Computed values

According to DFT-r2SCAN, Cu2Au5Al (Pbam) has a states at the Fermi level of 0.28 per eV per atom.
At the DFT-r2SCAN level, Ca4Zn (P-42_1c) shows a states at the Fermi level of 0.77 per eV per atom.
According to DFT-r2SCAN, LaY2Cu (P4mm) has an electrons per atom (filled shells, Cu 3d) of 9.7 and a band centre from the Fermi level (filled shells, Cu 3d) of -3.07 eV.
At the DFT-r2SCAN level, La3RuSi3 (C2/m) shows a states at the Fermi level per eV per atom of its element (La 5d) of 0.54, a states at the Fermi level per eV per atom of its element (La 4f) of 0.052, a states at the Fermi level per eV per atom of its element (Ru 4d) of 0.43 and a states at the Fermi level per eV per atom of its element (Si 3p) of 0.16.
At the r2SCAN+rVV10 level, Rb2Na2GeS4 (C2/c) shows an electrons per atom (filled shells, Rb 4p) of 6.0, a band centre from the valence band top (filled shells, Rb 4p) of -10.17 eV, an electrons per atom (filled shells, Ge 4s) of 1.2, a band centre from the valence band top (filled shells, Ge 4s) of -9.44 eV, an electrons per atom (filled shells, Ge 4p) of 2.2 and an electrons per atom (filled shells, S 3p) of 5.0.
At the r2SCAN+rVV10 level, C14H13N5O2S (P-1) shows an electron mass (at 24° from [1−11]) of 6.1 m_e, an electron mass (at 7° from [11−1]) of 8.3 m_e and an electron mass (at 21° from b) of 22 m_e.
According to DFT-r2SCAN, Zr3CuS (Cmcm) has a states at the Fermi level of 0.97 per eV per atom.
According to DFT-HSE06, RaMgGe (P4/nmm) has a calculated band gap of 0.00 eV.